Calculations on ordered In₀.₇₅Al₀.₂₅N in P4̄3m (biaxial ε_∥ = -1%, (001) plane) with r²SCAN+rVV10 yield a computed band gap of 0.82 eV.